Calculated properties

According to DFT (LDA), the (001) surface of triclinic Hg3Cs2Ge2S8 [P-1, triclinic] (film 8.5 angstroms in thickness) (remark: doubtful: it includes the strain energy of another functional's geometry) has a surface energy of 0.43 J/m².

According to hybrid DFT (HSE06), the (110) surface of MoCr [Pm-3m] (8.4 Å film) has a calculated band gap of 0.00 eV.

According to DFT (r2SCAN), tetragonal Ga4InCd3Zn4 [I4mm, tetragonal] has a density of 7.295 g/cm³, a mean distance to the nearest neighbour of 2.661 Å, a lattice constant a of 5.614 Å, a lattice constant c of 14.34 Å, a mean distance from In to its 5 nearest neighbours of 2.914 Å and a mean distance from Cd to its 5 nearest neighbours of 2.920 Å.

According to DFT-PBEsol, a rhenium atom occupying a zinc lattice site (Re_Zn) in LiNbO3-type TiZnO3 [R3c, rhombohedral] (sublattice concentration 1/8) has a calculated widest gap near the Fermi level of 1.493 eV and a calculated gap between filled and empty levels of 0.000 eV. When undoped TiZnO3 (R-3) is measured, the band gap is 3.1 eV.